{"formula": "gas-phase reaction BH2(NEtMe) → BH(NEtMe) + H", "xc": "PBE0-D3(BJ)", "remark": "not checked against measurements", "bond dissociation enthalpy at 298 K [kJ mol⁻¹]": 426.1, "ΔS_rxn at 298 K and 1 bar [J/(mol K)]": 119}